First-principles data

Compound  Symmetry  Case  Method  Remark  Result
L12 NbRu3  Pm-3m  Co substituting for Ru, 16.7% Co  r2SCAN  -  DOS within ~0.4 eV of EF 1.062 states/eV per atom
AuAgTe  C2/m, No. 12  -  r2SCAN  doubtful: it relaxed to a cell whose proportions differ from the given one's by over 8%  DOS within ~0.4 eV of EF 0.132 states/eV per atom
Ag3Au12Cr  P4/mmm, No. 123  -  mBEEF  -  DOS within ~0.4 eV of EF 0.321 states/eV per atom; DOS spin polarization near EF 6.34 %; highest spin magnetic moment among all atomic sites 3.925 Bohr magnetons
PdNi2Co2Si10  Imm2, No. 44  -  WC  -  DOS within ~0.4 eV of EF 0.196 states/eV per atom
CuRu2Nb  P4/mmm, No. 123  Ag at the Ru position, sublattice concentration 1/16  PBEsol  -  DOS within ~0.4 eV of EF 0.811 states/eV per atom
RhNbAs2  Pnma, No. 62  Ni at the Rh position, sublattice concentration 1/8  HSE06  -  DOS within ~0.4 eV of EF 0.322 states/eV per atom
La4PtNi3  Pmm2  -  r2SCAN+rVV10  -  DOS within ~0.4 eV of EF 0.761 states/eV per atom
Nb5As4  I4/m, No. 87  Ta at the Nb position (12-fold site), sublattice concentration 1/15  PBEsol  -  DOS within ~0.4 eV of EF 0.410 states/eV per atom
Y2Co3AlGe4  P-4m2  In substituting for Al, 1 in 4  r2SCAN  doubtful: the cells may be in different spin or electronic states, so their differences needn't come from the stated change  DOS within ~0.4 eV of EF 0.480 states/eV per atom; DOS spin polarization near EF -10.54 %; M_tot per cell 4.974 Bohr magnetons; highest spin magnetic moment among all atomic sites 1.538 Bohr magnetons
La2ScRh4Ge3  C222  Sb substituting for Ge (8-fold site), 1 in 9  r2SCAN+D3(BJ)  -  DOS within ~0.4 eV of EF 0.550 states/eV per atom
NbSiSe  P4/nmm, No. 129  neutral Nb vacancy, 48 atoms per supercell  HSEsol  -  DOS within ~0.4 eV of EF 0.285 states/eV per atom
Al2Ir3Nb  P4/mmm, No. 123  -  PBEsol  -  DOS within ~0.4 eV of EF 0.330 states/eV per atom
Pd3Ta2  I4/mmm, No. 139  -  r2SCAN+SOC  -  DOS within ~0.4 eV of EF 0.658 states/eV per atom
Nb5WC3N3  P3m1  neutral C vacancy (site 1 of 3), 48-atom cell  PBEsol  -  DOS within ~0.4 eV of EF 0.345 states/eV per atom
BaCa3Pd  Pm-3m  Ni substituting for Pd, 1 in 8  r2SCAN  -  DOS within ~0.4 eV of EF 0.848 states/eV per atom
AlCu5Co2  Pmm2, No. 25  -  r2SCAN  -  DOS within ~0.4 eV of EF 0.425 states/eV per atom; DOS spin polarization near EF -28.14 %; highest spin magnetic moment among all atomic sites 1.776 Bohr magnetons
hexagonal pentavanadium trisilicide  -  Cr at the vanadium position (8-fold site), sublattice concentration 1/20  PBEsol  -  DOS within ~0.4 eV of EF 0.949 states/eV per atom
Ni2Pd5  I4/mmm, No. 139  Li at the Ni position, sublattice concentration 1/10  PBEsol  -  DOS within ~0.4 eV of EF 1.563 states/eV per atom; DOS spin polarization near EF -27.48 %; M_tot per cell 11.86 Bohr magnetons; highest spin magnetic moment among all atomic sites 0.783 Bohr magnetons
In3Ti9O2  P-3m1, No. 164  Nb at the Ti position (13-fold site), sublattice concentration 1/18  mBEEF  -  DOS within ~0.4 eV of EF 0.896 states/eV per atom
1T-PtSe2  P-3m1  Sn substituting for Pt, 1 in 9  LDA  -  DOS within ~0.4 eV of EF 0.177 states/eV per atom
C11b AlCr2  -  -  GAM  -  DOS within ~0.4 eV of EF 0.851 states/eV per atom
A15 PtNb3  Pm-3n, No. 223  W at the Pt position, sublattice concentration 1/8  PBEsol  -  DOS within ~0.4 eV of EF 0.976 states/eV per atom
Ti4Co7Ge6  Im-3m  In substituting for Ge, 1 in 12  HSE06  -  DOS within ~0.4 eV of EF 0.557 states/eV per atom
ZnTi3CN  P-3m1, No. 164  -  r2SCAN  -  DOS within ~0.4 eV of EF 0.438 states/eV per atom